Calculated properties

Crystal & Space group & System & Method & Remark & Result \\
\hline
V_Zr on the Zr-terminated (110) surface of CuAl2-type Zr2Si & - & unreconstructed surface, lowest-energy termination & RPBE & not checked against measurements; uses lower magnetic states in which it wasn't relaxed; this ideal face wouldn't be stable in equilibrium & 300 °C effective formation energy referred to the bulk crystal at stoichiometry 0.63 eV \\
amorphous Si2N2O network & - & one H2O molecule & transition-state theory on r2SCAN on r2SCAN+rVV10 geometries & not checked against measurements; a learned potential made the glass; may hold only below about 10^2 Pa; for the intact gas, which may also react with the glass; uncertain by an order of magnitude or more; a real film may be far more permeable; in some cells the gas reacts beyond the saddle & median log10 gas permeability over 5 cells (mol·m⁻¹·s⁻¹·Pa⁻¹, dilute limit, 25 °C) -67.7 \\
gas-phase dissociation InMe3(NH3)⁺ → InMe2(NH3) + CH3⁺ & - & - & ωB97M-V//ωB97X-D3(BJ) & not checked against measurements & fragmentation energy at 0 K 5.11 eV \\
TiI4(ads) + AlH2(ads) → AlH2I(ads) + TiI3(ads) on Al-terminated γ-TiAl(110) & - & - & harmonic transition-state theory on rev-vdW-DF2 & this method missed its lab check on barriers; a bond is so stretched that an adsorbate may be little more than its pieces; the path may rise further; only an estimate, as no saddle converged & log10 of the reverse reaction rate per site in s⁻¹ at unit coverages and 300 °C -2.8 \\
Si & Fd-3m & Si-site Sb at the (111) ISF, q = 0, including its carrier, as in heavily doped material & PBEsol on rescaled r2SCAN geometries (VASP) & not checked against measurements; may be wrong, to judge by measurements & E_seg at the site nearest the fault plane, negative for binding -0.061 eV \\
CaNi2Si & P63/mmc & structure optimized with r2SCAN & LAK & - & a-axis ρ₀λ figure of merit in the constant-mean-free-path approximation 7.55 ×10⁻¹⁶ Ω m²; ρ₀λ product along c (constant mean free path approximation) 34.5 ×10⁻¹⁶ Ω m²; ρλ (constant λ, from direction-averaged σ) 10.2 ×10⁻¹⁶ Ω m² \\
rutile TiO2 with 2 Ti replaced by Y and 1 oxygen vacancy in a supercell of 8 formula units & - & lowest-energy configuration found, (110) film epitaxially strained to RuO2, space group Cm & r2SCAN+rVV10 & not checked against measurements; the rutile cell is partly reconstructed; for one orientation of the dopants & strain energy E_strain relative to the zero-stress cell 81.7 meV per formula unit; mean biaxial stress (negative if compressive) -3.8 GPa; in-plane film strain due to the basal lattice mismatch (positive if tensile) -5.73 %; in-plane epitaxial strain applied through c (positive for tension) -0.98 % \\
clean W(110) & - & reaction Mo(NMe2)4 → Mo(NMe2)3* + NMe2* (Mo(NMe2)4 = tetrakis(dimethylamido)molybdenum) at a full inhibitor layer of (dimethylamino)trimethylsilane (bound by SiMe3(NMe2) → SiC5H14N* + ½ H2; 2.0 per nm²), 1.48 nm² slab cell, gas phase at 10 Pa & transition-state theory on optB88-vdW//r2SCAN+rVV10 & not checked against measurements; a product has no bond to the surface, and might desorb; the inhibitors move aside, over an unknown barrier; the product can fall back, so it assumes a further step that takes 1 s; with estimated vibrations & log10 of the net turnover frequency in s⁻¹ at 150 °C, neglecting competing reactions -25.9; log10 of the net turnover frequency in s⁻¹ at 250 °C, neglecting competing reactions -22.5; log10 of the net turnover frequency in s⁻¹ at 350 °C, neglecting competing reactions -21.5 \\
bare molybdenum(110) versus amorphous Al2O3, OH coverage 7.2 nm⁻² & - & initial uptake of GaCl3 with no inhibitor, precursor supplied at 10 Pa & transition-state theory on r2SCAN+rVV10 (no better than guessing on published processes) & this method missed its lab check on sticking probabilities; first steps on ideal surfaces, not a film's selectivity; one patch of a glass that a learned potential made; the slab has a lower form; this approach missed its lab check on selectivity; uptake on Al2O3 may be too high; uptake on Mo(110) may be too high & log10(R_Mo(110)/R_Al2O3) for uptake at 150 °C 0.0; log10(R_Mo(110)/R_Al2O3) for uptake at 250 °C 0.0; log10(R_Mo(110)/R_Al2O3) for uptake at 350 °C 0.0 \\
a-SiO2 with an OH site density of 4.1 sites/nm² & - & reaction [C7H17NO2Si]H* + Hf(NMe2)4 → [C7H17NO2Si]Hf(NMe2)3* + HNMe2 (Hf(NMe2)4 = tetrakis(dimethylamido)hafnium) at a full inhibitor layer of (3-aminopropyl)triethoxysilane (bound by APTES + H* → SiC7H18NO2* + C2H6O; 1.4 per nm²), less one molecule per cell,, slab cell with a surface area of 1.45 nm² & r2SCAN+rVV10 & one patch of a glass that a learned potential made; the slab has a lower form & d_short(H-N) of the reacting pairs at the TS 1.30 Å; longer forming-or-breaking H-N distance at the TS 1.32 Å; d_short(Hf-N) of the reacting pairs at the TS 2.23 Å; longer forming-or-breaking Hf-N distance at the TS 2.28 Å \\
bare anatase TiO2(101) & - & etch step *TiCl + HCl(g) → *TiCl-Cl + H (on 1 O) (HCl splitting its H-Cl bond; once the site has reacted with 1 HCl), A = 1.16 nm² per surface cell & r2SCAN+rVV10 & the saddle covers only a later part of the step & Ti-Cl separation at the saddle point (bond formed in the reaction) 2.74 Å; chlorine-hydrogen distance in the transition-state geometry, for the bond that breaks 1.43 Å; lower bound on the imaginary frequency of the first-order saddle point 262 cm^-1 \\
the reaction ring-C6* → chain-C6* on Ru(10-15) & - & chain-C6: a chain of bare carbon atoms, ring-C6: a ring of bare carbon atoms & r2SCAN+rVV10//rev-vdW-DF2 & not checked against measurements & ΔE_r (each adsorbed species calculated separately) -1.86 eV \\